Simulation summary

Compound  System  Functional  Remark  Distance from the attacked Ge to the leaving Se [Å]  Distance from the attacked Ge to the molecule's N [Å]  Distance from the molecule's N to the transferred H [Å]  Distance from the leaving Se to the transferred H [Å]
non-crystalline GeSe$_{2}$  reaction Ge-Se + NH3 → Ge-NH2 + H-Se of one molecule with one Ge-Se bond, at one typical 2.38 Å bond of the attacked GeSe4 unit, leaving Se shared by 2 Ge with a bond angle of 80°, product-state values  r²SCAN+rVV10  a learned potential made the glass  3.35  1.85  4.34  1.49